{"compound": "NbRhIrGa", "space_group": "I-4m2", "method": "r²SCAN", "C_abs/V of a small sphere in water (400–700 nm) [μm²/μm³]": 7.4, "C_abs/V of a small sphere in water (700–1350 nm) [μm²/μm³]": 3.4}
{"compound": "Zr2IrPt", "space_group": "Amm2", "method": "r²SCAN", "C_abs/V of a small sphere in water (400–700 nm) [μm²/μm³]": 12, "C_abs/V of a small sphere in water (700–1350 nm) [μm²/μm³]": 5.6}
{"compound": "Ba2La4Sb3O2", "space_group": "I4/mmm", "method": "r2SCAN+rVV10", "C_abs/V of a small sphere in water (400–700 nm) [μm²/μm³]": 11, "C_abs/V of a small sphere in water (700–1350 nm) [μm²/μm³]": 11}
{"compound": "Ti4Rh5Ga", "space_group": "P4/mmm", "method": "r²SCAN", "C_abs/V of a small sphere in water (400–700 nm) [μm²/μm³]": 9.3, "C_abs/V of a small sphere in water (700–1350 nm) [μm²/μm³]": 7.4}
{"compound": "Y2Ni3AgGe4", "space_group": "P-4m2", "method": "r²SCAN", "C_abs/V of a small sphere in water (400–700 nm) [μm²/μm³]": 19, "C_abs/V of a small sphere in water (700–1350 nm) [μm²/μm³]": 6.7}
{"compound": "Ta3RuPt2", "space_group": "Pmma", "method": "r²SCAN", "C_abs/V of a small sphere in water (400–700 nm) [μm²/μm³]": 12, "C_abs/V of a small sphere in water (700–1350 nm) [μm²/μm³]": 4.0}
{"compound": "La4InSnN", "space_group": "Cmcm", "method": "r²SCAN", "C_abs/V of a small sphere in water (400–700 nm) [μm²/μm³]": 19, "C_abs/V of a small sphere in water (700–1350 nm) [μm²/μm³]": 7.0}
{"compound": "V2CrCoIr2Al2", "space_group": "P-4m2", "method": "r²SCAN", "C_abs/V of a small sphere in water (400–700 nm) [μm²/μm³]": 6.8, "C_abs/V of a small sphere in water (700–1350 nm) [μm²/μm³]": 4.0}
{"compound": "NbSnBi", "space_group": "Fddd", "method": "r²SCAN", "C_abs/V of a small sphere in water (400–700 nm) [μm²/μm³]": 9.3, "C_abs/V of a small sphere in water (700–1350 nm) [μm²/μm³]": 3.6}
{"compound": "ScPdAgIn", "space_group": "F-43m", "method": "r²SCAN", "C_abs/V of a small sphere in water (400–700 nm) [μm²/μm³]": 21, "C_abs/V of a small sphere in water (700–1350 nm) [μm²/μm³]": 5.7}
{"compound": "Y3Rh4Si4", "space_group": "Immm", "method": "r²SCAN", "C_abs/V of a small sphere in water (400–700 nm) [μm²/μm³]": 22, "C_abs/V of a small sphere in water (700–1350 nm) [μm²/μm³]": 5.2}
{"compound": "Pd8Au2Te", "space_group": "C2/m", "method": "r²SCAN", "C_abs/V of a small sphere in water (400–700 nm) [μm²/μm³]": 18, "C_abs/V of a small sphere in water (700–1350 nm) [μm²/μm³]": 4.2}
{"compound": "Y2PtSe", "space_group": "Cmcm", "method": "r²SCAN", "C_abs/V of a small sphere in water (400–700 nm) [μm²/μm³]": 18, "C_abs/V of a small sphere in water (700–1350 nm) [μm²/μm³]": 13}
{"compound": "CuMn4S8", "space_group": "F-43m", "method": "r²SCAN", "C_abs/V of a small sphere in water (400–700 nm) [μm²/μm³]": 16, "C_abs/V of a small sphere in water (700–1350 nm) [μm²/μm³]": 5.8}
{"compound": "MgTi2Pt3", "space_group": "P4/mmm", "method": "r²SCAN", "C_abs/V of a small sphere in water (400–700 nm) [μm²/μm³]": 17, "C_abs/V of a small sphere in water (700–1350 nm) [μm²/μm³]": 4.0}
{"compound": "Pt2MnGa", "space_group": "I4/mmm", "method": "r²SCAN", "C_abs/V of a small sphere in water (400–700 nm) [μm²/μm³]": 16, "C_abs/V of a small sphere in water (700–1350 nm) [μm²/μm³]": 5.4}
{"compound": "Y6PtAs2Te3", "space_group": "C2/m", "method": "r2SCAN+rVV10", "C_abs/V of a small sphere in water (400–700 nm) [μm²/μm³]": 9.8, "C_abs/V of a small sphere in water (700–1350 nm) [μm²/μm³]": 14}
{"compound": "K4PdO4", "space_group": "I4/m", "method": "r²SCAN", "C_abs/V of a small sphere in water (400–700 nm) [μm²/μm³]": 7.9, "C_abs/V of a small sphere in water (700–1350 nm) [μm²/μm³]": 8.4}
{"compound": "PdAu2Sb4", "space_group": "C2/m", "method": "r²SCAN", "C_abs/V of a small sphere in water (400–700 nm) [μm²/μm³]": 13, "C_abs/V of a small sphere in water (700–1350 nm) [μm²/μm³]": 3.0}
{"compound": "CaPdSb2", "space_group": "Cmcm", "method": "r2SCAN+rVV10", "C_abs/V of a small sphere in water (400–700 nm) [μm²/μm³]": 19, "C_abs/V of a small sphere in water (700–1350 nm) [μm²/μm³]": 7.7}
{"compound": "CoIr", "space_group": "C2/m", "method": "r²SCAN", "C_abs/V of a small sphere in water (400–700 nm) [μm²/μm³]": 8.5, "C_abs/V of a small sphere in water (700–1350 nm) [μm²/μm³]": 2.8}
{"compound": "ScNi", "space_group": "Pm-3m", "method": "r²SCAN", "C_abs/V of a small sphere in water (400–700 nm) [μm²/μm³]": 20, "C_abs/V of a small sphere in water (700–1350 nm) [μm²/μm³]": 9.1}
{"compound": "MnFe4B2P", "space_group": "I4/mcm", "method": "r²SCAN", "C_abs/V of a small sphere in water (400–700 nm) [μm²/μm³]": 16, "C_abs/V of a small sphere in water (700–1350 nm) [μm²/μm³]": 5.2}
{"compound": "TiMnNi2Ir2Al2", "space_group": "P-4m2", "method": "r²SCAN", "C_abs/V of a small sphere in water (400–700 nm) [μm²/μm³]": 12, "C_abs/V of a small sphere in water (700–1350 nm) [μm²/μm³]": 4.1}